Calculated properties

gaseous InClBr2, name: dibromochloroindium; ωB97M-V without VV10//ωB97X-D3(BJ) (remark: not checked against measurements); electronic contribution to the mean static polarizability 13.9 Å³
gaseous ClO2, name: chlorine dioxide; ωB97M-V without VV10//ωB97X-D3(BJ) (remark: not checked against measurements); electronic contribution to the mean static polarizability 3.88 Å³
gaseous PbOF, name: fluorooxolead; ωB97M-V without VV10//ωB97X-D3(BJ) (remark: not checked against measurements); electronic contribution to the mean static polarizability 6.30 Å³
gaseous Si(NiPr2), name: (diisopropylamido)silicon; ωB97M-V without VV10//ωB97X-D3(BJ) (remark: not checked against measurements); electronic contribution to the mean static polarizability 17.9 Å³
gaseous SiH2(iBu), name: dihydrido(isobutyl)silicon; ωB97M-V without VV10//ωB97X-D3(BJ) (remark: not checked against measurements); electronic contribution to the mean static polarizability 12.5 Å³
gaseous MoHF3, name: trifluorohydridomolybdenum; ωB97M-V without VV10//ωB97X-D3(BJ) (remark: not checked against measurements); electronic contribution to the mean static polarizability 5.77 Å³
gaseous Si(nPr)F3, name: trifluoro(propyl)silane; ωB97M-V without VV10//ωB97X-D3(BJ) (remark: not checked against measurements); electronic contribution to the mean static polarizability 8.98 Å³
gaseous AlH(OtBu), name: (tert-butoxo)hydridoaluminium; ωB97M-V without VV10//ωB97X-D3(BJ) (remark: not checked against measurements); electronic contribution to the mean static polarizability 13.9 Å³
gaseous GaH2I, name: dihydridoiodogallium; ωB97M-V without VV10//ωB97X-D3(BJ) (remark: not checked against measurements); electronic contribution to the mean static polarizability 9.84 Å³
gaseous Zn(OtBu), name: (tert-butoxo)zinc; ωB97M-V without VV10//ωB97X-D3(BJ) (remark: not checked against measurements); electronic contribution to the mean static polarizability 13.5 Å³
gaseous PCl, name: phosphorus monochloride; ωB97M-V without VV10//ωB97X-D3(BJ) (remark: not checked against measurements); electronic contribution to the mean static polarizability 6.07 Å³
gaseous Mo(CO)2(N2), name: dicarbonyl(dinitrogen)molybdenum; ωB97M-V without VV10//ωB97X-D3(BJ) (remark: not checked against measurements); electronic contribution to the mean static polarizability 13.5 Å³